When rutile germanium(IV) oxide (space group P4$_2$/mnm, tetragonal) is calculated with RPBE, the computed direct band gap is 1.605 eV. In the lab, it shows a band gap of 4.68 eV (rutile).
We ran PBE on AlIn5N6 (space group P31m) and found that its cell volume per atom is 14.9 Å³ per atom.
When a (11-20) slab of Si$_3$CGe$_2$ (space group P3m1, trigonal) (film thickness 5.4 Å) is calculated with PBEsol, the work function is 4.86 eV.
When A15 IrV$_3$ is calculated with r²SCAN, the unit-cell parameter a is 4.761 Å. As measured, it has a = 4.79 Å (A15).